DFT results

nickel cadmium nitride Ni$_3$CdN (Pm$\bar{3}$m); r²SCAN; modulus of elasticity in shear: 74 GPa; elastic modulus: 198 GPa
potassium silver antimonide K$_3$Ag$_3$Sb$_2$ (R$\bar{3}$m); r2SCAN+rVV10; theoretical band gap: 1.4 eV
potassium silver arsenide K$_2$AgAs (Cmcm); HSE; theoretical minimum direct band gap: 1.88 eV; ρ: 3.55 g cm⁻³; decomposition energy ΔE$_d$ (compound minus competing phases): -37 meV atom⁻¹
calcium gallium tin nitride CaGa$_2$SnN$_4$ (I$\bar{4}$2m); DD-r2SCANH with spin-orbit coupling; theoretical band gap: 2.5 eV
Ni$_4$Al intermetallic (I4/m); r²SCAN; magnetic moment: 0.3 Bohr magnetons per atom
Ca6Zn2N (Fm-3m), (100) surface; r²SCAN; surface energy per unit area: 0.5 J/m2
Sr4H7 (Pm); the RPA on the volume (on r2SCAN's orbitals); volume in the random-phase approximation: 16.32 Å³/atom
lanthanum nickel germanide LaNiGe$_3$ (I4mm), (110) facet, treated as non-magnetic; r²SCAN; work function Φ: 3.9 eV
Al$_2$Si$_2$O$_7$ (C2/c); r²SCAN; ρ: 3.19 g cm⁻³; decomposition energy ΔE$_d$ (compound minus competing phases): 8 meV atom⁻¹; atomisation energy per atom: 6.46 eV per atom; vs experiment: Al2Si2O7 (metakaolinite): density = 2.6 g/cm³ (298 K)
ordered ZnTe$_{0.2}$Se$_{0.8}$ (I$\bar{4}$m2); r2SCAN+rVV10; magnetic moment: 0.0 Bohr magnetons per atom
tetra-auricupride (CuAu), (100) facet; r²SCAN; work function Φ: 4.7 eV
bismuth tin telluride Bi$_2$Sn$_3$Te$_6$ (R$\bar{3}$m); r2SCAN+rVV10; ρ: 7.00 g cm⁻³; decomposition energy ΔE$_d$ (compound minus competing phases): 3 meV atom⁻¹; atomisation energy per atom: 3.05 eV per atom
BaErCuSe3 (Cmcm); derived from DFT (r2SCAN) (remark: 4f levels left out); band gap of the r2SCAN starting point for G0W0: 1.25 eV
calcium iron titanium oxide CaFe$_3$Ti$_4$O$_{12}$ (Im$\bar{3}$); r2SCAN+U (remark: not an altermagnet); spin polarisation of the current along its most favourable direction: 0.00 %; maximum altermagnetic spin splitting: 0.00 eV; average AM spin splitting: 0.000 eV
cesium perbromate (I4$_1$/amd); diffusion Monte Carlo on cohesion (with LDA's fixed nodes); atomisation energy per atom calculated with diffusion QMC: 2.60 eV per atom
Cu$_3$SbTe$_4$ (I$\bar{4}$2m); r²SCAN; formation energy per atom: -0.1 eV per atom